With DFT-r2SCAN, we obtain for the (001) facet of Ta₂VC₂ (space group C2/m) (V-terminated, with TaC beneath) a work function Φ of 3.28 eV.